WC predicts that hexagonal Hf-Ni-Ga compound Hf6NiGa2 (space group No. 189) has a calculated band gap of 0.0 eV.
hybrid DFT (HSE06) predicts that rhombohedral AgF2H (space group No. 166) (under 8 GPa pressure) has a calculated band gap of 3.4 eV.
B3LYP predicts that tetragonal KAu2P (potassium gold phosphide) (space group No. 122) ((001)-plane biaxial strain: +1.5%) has a calculated band gap of 2.1 eV.
hybrid DFT (HSE06) gives Y2ScInN4 (space group Pmm2) a calculated band gap of 1.8 eV.
PBEsol+DMFT predicts that hexagonal FeCoSi (iron cobalt silicide) (space group No. 194) has a calculated band gap of 0.0 eV.
DFT (LDA) gives cubic Ca6SnSiO2 (space group No. 225) a calculated band gap of 0.0 eV.
hybrid DFT (HSE06) gives orthorhombic Pd-Au-Ag-Pb compound Pd3Au2AgPb2 (space group No. 38) a calculated band gap of 0.0 eV.
DFT-PBEsol predicts that orthorhombic Mo2InGaO8 (molybdenum indium gallium oxide) (space group No. 44) ([001]–[010] shear strain: +3%) has a calculated band gap of 0.0 eV.